Ca2Pt2Zn in C2/c, no. 15 was studied in r2SCAN meta-GGA, where its average atomic basin volume of calcium from Bader analysis equals 14.0 Å3, its average atomic basin volume of platinum from Bader analysis equals 29.3 Å3 and its average atomic basin volume of zinc from Bader analysis equals 18.8 Å3.
Within r2SCAN+SOC, Sr2NH in R-3m, no. 166 is found to have a valence-band spin splitting of 0.00 meV, a valence-band spin-splitting constant of 0.00 eV Å, a CB spin splitting of 0.00 meV and a spin-splitting coefficient α for conduction electrons of 0.00 eV Å.